DFT results

crystal	space group	system	theory	net magnetic moment [μB/atom]
CeOBiS<sub>2</sub>(100) surface	P4/nmm	thickness t = 4.0 Å	GGA-PBEsol	0.14